Simulation summary

- LiMnPaO₅ in C2/c, No. 15: r2SCAN+U Mn magnetic moment 2.59 Bohr magnetons, Pa magnetic moment 0.04 Bohr magnetons
- La₄Ag₃In in R3̄m, No. 166: DFT (r2SCAN) D(E_F) 0.86 per eV per atom
- Pd2AgBi2 in Immm: DFT (r2SCAN) ⟨V_Bader⟩(Pd) 18.7 Å³, ⟨V_Bader⟩(Ag) 18.6 Å³, ⟨V_Bader⟩(Bi) 24.6 Å³
- MnGe2F6 in C2/c: r2SCAN+U+rVV10 formation energy per atom -2.39 eV atom⁻¹